Simulation summary

monoclinic CoPTe (space group P21/c) by DFT (PBEsol) (remark: without LO-TO splitting) -> ω_max(Γ) 393 cm⁻¹
orthorhombic B2GaP3 (space group Imm2) by DFT (PBEsol) (remark: without LO-TO splitting) -> ω_max(Γ) 741 cm⁻¹
trigonal In2NTi6 (space group P-3m1) by DFT (PBEsol) (remark: without LO-TO splitting) -> ω_max(Γ) 575 cm⁻¹
rhombohedral C3W2Zr2 (space group R-3m) by DFT (PBEsol) (remark: without LO-TO splitting) -> ω_max(Γ) 660 cm⁻¹